crystal	method	remark	calculated E_Tauc [eV]	refractive index at 633 nm
melt-quenched amorphous Si–B–Al–O (27.6 at.% Si, 5.2 at.% B, 1.7 at.% Al and 65.5 at.% O)	r2SCAN with HSE06's shift	a learned potential made the glass	8.05	1.463